First-principles data

According to PET-OMAD-S+D3(BJ) (machine-learned potential), Ag2Zn2AlGaS6 in P1 has a lowest q = 0 optical phonon frequency ν_opt (minus sign if imaginary) of 42.28 cm-1.
According to BLYP, Li2MgPbS4 in I-4, No. 82 has an electron effective mass of 0.44 m₀.